Calculated properties

With PBE, we obtain for In2PSb (P-4m2) a density of states within about 0.2 eV of the Fermi energy of 0.406 states/eV per atom.

Calculations on Mo2Hf2CN3 (P-6m2) (+1.5% uniaxial deformation along [11-20]) with PBEsol yield a density of states within about 0.2 eV of the Fermi energy of 0.496 states/eV per atom, an energy difference ΔE with respect to the unstrained lattice of 2.843 meV/atom and a uniaxial normal stress (compression negative) of 5.503 GPa.

Calculations on ZrNbPb2O6 (Fm-3m) with PBEsol yield a density of states within about 0.2 eV of the Fermi energy of 0.394 states/eV per atom.

Calculations on RuSr2O2S2 (Imm2) (under biaxial strain of -1% in the (001) plane) with PBEsol (remark: doubtful: the average over energy may be far from the value at the Fermi level itself, and can even change the other way) yield a density of states within about 0.2 eV of the Fermi energy of 0.392 states/eV per atom.

With PW91, we obtain for MoTaAs3 (C2/m) (-1% uniaxial strain along [100]) a density of states within about 0.2 eV of the Fermi energy of 0.413 states/eV per atom.

Calculations on Zr3HfCN3 (R3m) (+1% uniaxial deformation along [1-100]) with PBEsol yield a density of states within about 0.2 eV of the Fermi energy of 0.305 states/eV per atom, an energy difference ΔE with respect to the unstrained lattice of 1.358 meV/atom and a uniaxial normal stress (compression negative) of 3.735 GPa.

Calculations on ZrTiSiGe (Pm) (-0.75% biaxial strain in the (001) plane) with PBEsol yield a density of states within about 0.2 eV of the Fermi energy of 0.278 states/eV per atom, an energy difference ΔE with respect to the unstrained lattice of 1.770 meV/atom and a mean in-plane normal stress in the tension-positive convention of -1.955 GPa.

With PBEsol, we obtain for ordered Hf0.5Zr0.5N (C2/m) (applied [100]–[010] shear of +2.4%) a density of states within about 0.2 eV of the Fermi energy of 0.248 states/eV per atom, an energy difference ΔE with respect to the unstrained lattice of 3.009 meV/atom and a τ of 3.478 GPa.